{"formula": "ScW2C3", "sg": "P63/mmc", "xc": "r2SCAN with the coupling to phonons", "Sommerfeld coefficient γ in r2SCAN [mJ/(mol K²)]": 10.38}
{"formula": "As2Ba3O8", "sg": "R-3m", "xc": "r2SCAN", "formation energy [eV/atom]": -2.52, "measured": "formation enthalpy = -3421.7 kJ/mol (298.15 K)"}
{"formula": "NbO2", "sg": "Pbcn", "xc": "r2SCAN+rVV10", "density [g/cm³]": 5.90, "energy above competing phases [meV/atom]": 79, "cohesive energy [eV/atom]": 6.92, "states at Fermi level [per eV per atom]": 0.31, "measured": "NbO2 (I41/a): density = 5.9 g/cm³ (X-ray); NbO2 (tetragonal, I41/a): cohesive energy = 6.9272 eV per atom (0 K)"}
{"formula": "BC8PSi8", "sg": "P3m1", "xc": "Boltzmann equation in r2SCAN+rVV10", "share of the lattice thermal conductivity that is tunnelling between modes at 300 K by the Boltzmann equation in r2SCAN [%]": 0.14, "ratio of the best direction's lattice thermal conductivity to the worst's at 300 K by the Boltzmann equation in r2SCAN": 1.55, "lattice thermal conductivity in its worst direction at 300 K by the Boltzmann equation in r2SCAN [W/(m K)]": 243.50, "mean width of the phonons, as a share of their frequency, at 300 K by the Boltzmann equation in r2SCAN [%]": 0.14, "mean lattice thermal conductivity at 300 K by the Boltzmann equation in r2SCAN [W/(m K)]": 332.89, "mean lattice thermal conductivity in r2SCAN with dispersion forces at 300 K in grains of 20 nm [W/(m K)]": 27.9}
{"formula": "AuSbTe", "sg": "C2/c", "case": "temperature: 300", "xc": "derived from AMSET without the carriers' screening of phonons (r2SCAN's bands fitted to HSE06's, with spin-orbit coupling), and from the phonons' Boltzmann equation (r2SCAN+rVV10)", "peak figure of merit with electrons at 600 K for the lattice scaled from 300 K": 2.59}
{"formula": "WMoO6", "sg": "R3", "case": "temperature: 900, bands: hse06, carriers: electrons, doping: 19", "xc": "r2SCAN's bands fitted to HSE06's (with spin-orbit coupling)", "band gap of the bands used, in HSE06 with spin-orbit coupling [eV]": 3.25}
{"formula": "Ag3Au3In", "sg": "Imm2", "case": "start: r²SCAN", "xc": "G0W0@r2SCAN", "lifetime of electrons at 2 eV by G0W0 [fs]": 16.7, "inelastic mean free path of electrons at 2 eV by G0W0 [nm]": 19.8, "lifetime of holes at 2 eV by G0W0 [fs]": 17.4, "inelastic mean free path of holes at 2 eV by G0W0 [nm]": 13.1, "inelastic mean free path of electrons at 5 eV by G0W0 [nm]": 3.7}
{"formula": "CF2Y2", "sg": "P6_3mc", "xc": "HSE06", "theoretical band gap [eV]": 1.63}
{"formula": "HfVO3", "sg": "R3c", "xc": "r2SCAN+U", "formation energy [eV/atom]": -3.16}
{"formula": "Ba4Mo3O12Zn", "sg": "Im-3m", "xc": "r2SCAN", "density [g/cm³]": 6.81, "energy above competing phases [meV/atom]": 12, "cohesive energy [eV/atom]": 5.62, "states at Fermi level [per eV per atom]": 0.21}
{"formula": "Ag3HPd", "sg": "P4/mmm", "xc": "r2SCAN", "root-mean-square Fermi velocity [10⁵ m/s]": 10.48, "plasma frequency along a [eV]": 6.03, "plasma frequency along b [eV]": 6.03, "plasma frequency along c [eV]": 4.28}
{"formula": "MgPt5Si(001)", "sg": "P4/mmm", "xc": "r2SCAN", "work function [eV]": 5.04}
{"formula": "Na3O7W2", "sg": "Cmc2_1", "xc": "r2SCAN+rVV10", "width of the clear window above the lowest plasmon [eV]": 2.09, "width of the hyperbolic range of photon energy [eV]": 1.35, "chroma C*": 13, "lightness L*": 33, "redness a*": 1, "yellowness b*": -13}
{"formula": "Ag3As4CsHg2Se12Sn", "sg": "C2", "case": "temperature: 300", "xc": "Boltzmann equation in r2SCAN+rVV10", "mean lattice thermal conductivity in r2SCAN with dispersion forces at 300 K [W/(m K)]": 0.26, "lattice thermal conductivity in its worst direction at 300 K by the Boltzmann equation in r2SCAN [W/(m K)]": 0.24, "ratio of the best direction's lattice thermal conductivity to the worst's at 300 K by the Boltzmann equation in r2SCAN": 1.21, "mean width of the phonons, as a share of their frequency, at 300 K by the Boltzmann equation in r2SCAN [%]": 5.60, "share of the lattice thermal conductivity that is tunnelling between modes at 300 K by the Boltzmann equation in r2SCAN [%]": 50.00}
{"formula": "GeAs", "sg": "Fm-3m", "case": "(100) surface", "xc": "PBEsol", "work function [eV]": 4.60}
{"formula": "CuO6W2", "sg": "R32", "xc": "r2SCAN", "shear modulus [GPa]": 93, "Young's modulus [GPa]": 239}
{"formula": "ZnNi2SeO6", "sg": "Cm", "xc": "r2SCAN+U", "shear modulus [GPa]": 44.9, "Young's modulus [GPa]": 118}
{"formula": "Al2Mo5Ru3", "sg": "P4/mmm", "xc": "r2SCAN", "shear modulus [GPa]": 122, "Young's modulus [GPa]": 314}
{"formula": "Ta4MoSe10", "sg": "P-3m1", "xc": "r2SCAN+rVV10", "remark": "the magnetic order is undecided", "net magnetic moment [μB/atom]": 0.11}
{"formula": "Ru3ScTi2(100)", "sg": "Cmmm", "xc": "r2SCAN", "surface energy [J/m2]": 2.60}
{"formula": "GaN", "sg": "P4_2/mnm", "xc": "r2SCAN", "lattice thermal conductivity in its best direction at 300 K by the Boltzmann equation in r2SCAN [W/(m K)]": 197.92}
{"formula": "BLiS3Zn", "sg": "Cc", "xc": "TASK", "theoretical band gap [eV]": 3.57}
{"formula": "Cs3AsTe3", "sg": "R3m", "xc": "HSE06", "theoretical least direct gap [eV]": 1.52}
{"formula": "HKN3", "sg": "P1", "xc": "HSE06", "energy above competing phases [meV/atom]": 28}
{"formula": "Al6O12Te", "sg": "P-31c", "xc": "HSE06", "theoretical least direct gap [eV]": 5.06, "theoretical band gap with spin-orbit coupling [eV]": 5.06, "density [g/cm³]": 4.76, "energy above competing phases [meV/atom]": 54}
{"formula": "ordered Mg0.375Cd0.625Se2", "sg": "P1", "case": "temperature: 300", "xc": "derived from AMSET without the carriers' screening of phonons (r2SCAN's bands fitted to HSE06's, with spin-orbit coupling), and from the phonons' Boltzmann equation (r2SCAN+rVV10)", "peak figure of merit with holes at 600 K for the lattice scaled from 300 K": 0.8}
{"formula": "Li2Pb2Te3", "sg": "R-3m", "xc": "r2SCAN+rVV10", "formation energy [eV/atom]": -0.76}
{"formula": "As3La4(211)", "sg": "I-43d", "case": "terminated at a different atomic plane", "xc": "r2SCAN+rVV10", "surface energy [J/m2]": 1.12}
{"formula": "Bi2Sr4Te", "sg": "I-42d", "xc": "r2SCAN+rVV10", "net magnetic moment [μB/atom]": 0.00}
{"formula": "α-Fe2O3", "sg": "R-3c", "xc": "r2SCAN+U", "density [g/cm³]": 5.23, "energy above competing phases [meV/atom]": -108, "measured": "density = 5.3 g/cm³ (haematite (α))"}
{"formula": "BaNaNbO6Ti", "sg": "R3m", "xc": "HSE06", "theoretical band gap [eV]": 3.83}
{"formula": "Ge3LaO13PbY3(10-12)", "sg": "P6_3", "xc": "r2SCAN", "remark": "may be polar", "surface energy [J/m2]": 1.06}